## BaIn2Te2Se2 (C2, monoclinic)
MACE-MPA-0 (machine-learned potential) results
shear modulus (VRH average): 12.20 GPa
modulus of elasticity (Hill average): 30.63 GPa
max. Γ phonon freq. (computed cell): 205.1 cm⁻¹
mixing enthalpy with respect to I422 BaIn2Te4 and I422 BaIn2Se4: 17.53 meV/atom
polycrystalline Poisson's ratio ν (Hill average): 0.255
isotropic aggregate V_P: 2.703 km s⁻¹

## In2AlGaSbAs3 (Cm, monoclinic)
GGA-PBEsol results
shear modulus (VRH average): 29.72 GPa
modulus of elasticity (Hill average): 76.05 GPa
polycrystalline Poisson's ratio ν (Hill average): 0.280
theoretical Vickers hardness (H_v, empirical model): 4.487 GPa
isotropic aggregate V_P: 4.316 km s⁻¹
polycrystalline shear wave velocity: 2.388 km s⁻¹

## WTi3CN (Amm2, orthorhombic)
PET-MAD-S 1.6 (machine-learned potential) results
shear modulus (VRH average): 104.2 GPa
modulus of elasticity (Hill average): 271.6 GPa
polycrystalline Poisson's ratio ν (Hill average): 0.303
isotropic aggregate V_P: 6.853 km s⁻¹
polycrystalline shear wave velocity: 3.640 km s⁻¹
Debye temperature from elastic wave velocities: 522.7 K

## RuCuAl6 (Fm-3m, cubic)
GGA-PBEsol results
shear modulus (VRH average): 29.09 GPa
modulus of elasticity (Hill average): 81.13 GPa
C11: 206.7 GPa
C12: 88.84 GPa
C44: 17.37 GPa
polycrystalline Poisson's ratio ν (Hill average): 0.395

## Hg2Zn3S2Te3 (R3m, rhombohedral)
GGA-PBEsol results
shear modulus (VRH average): 19.19 GPa
modulus of elasticity (Hill average): 51.28 GPa
C11: 79.68 GPa
C12: 38.14 GPa
C13: 34.69 GPa
C33: 96.38 GPa

## Al3NbO7 (Cmcm, orthorhombic)
SevenNet-l3i5 (machine-learned potential) results
shear modulus (VRH average): 48.52 GPa
modulus of elasticity (Hill average): 123.4 GPa
polycrystalline Poisson's ratio ν (Hill average): 0.272
isotropic aggregate V_P: 6.782 km s⁻¹
polycrystalline shear wave velocity: 3.798 km s⁻¹
Debye temperature from elastic wave velocities: 537.6 K

## Pb2AlTaO6 (R-3)
MACE-MPA-0 (machine-learned potential) results
shear modulus (VRH average): 80.37 GPa
modulus of elasticity (Hill average): 207.7 GPa
C11: 285.9 GPa
C12: 113.5 GPa
C13: 99.42 GPa
C33: 299.8 GPa

## Hf2ZrTaSi2 (Fmm2, orthorhombic)
PET-OMAD-S (machine-learned potential) results
shear modulus (VRH average): 89.88 GPa
modulus of elasticity (Hill average): 222.1 GPa
polycrystalline Poisson's ratio ν (Hill average): 0.235
isotropic aggregate V_P: 4.923 km s⁻¹
polycrystalline shear wave velocity: 2.896 km s⁻¹
Debye temperature from elastic wave velocities: 366.7 K